amorphous InGaZnO4 with a low mass density of 4.75 g cm⁻³, O atom (bonded to 1 In, 1 Ga and 1 Zn at 1.85 to 2.09 Å), sample 6, generated by quenching, no defect introduced by HSE06 on r2SCAN geometries (remark: such values missed their lab check; a learned potential made the glass; the sign means little, as η is near 1) -> oxygen-17 quadrupolar coupling C_Q -4.26 MHz